Calculated properties

(0001)-oriented β-Si3N4 surface exposing 6.0 Si-H sites/nm² and 6.0 NH sites/nm², reaction Si-H* + SiMe3(NMe2) → Si-NMe2* + SiHMe3 (SiMe3(NMe2) = (dimethylamino)trimethylsilane), 1.50 nm² of surface per supercell | HSE06-D3(BJ)//r2SCAN+rVV10 (remark: not checked against measurements) | reaction energy before product desorption, relative to the separated reactants -0.74 eV | net reaction energy with reactants and products at infinite separation -0.23 eV | desorption energy of the gaseous by-product 0.51 eV
bare (110) face of molybdenum, reaction MoO2Cl2 → MoO2Cl* + Cl*, 1.12 nm² of surface per supercell | RPBE//r2SCAN+rVV10 (remark: not checked against measurements; other bonds change too) | annealed-surface reaction energy, separated reactants to adsorbed products -3.26 eV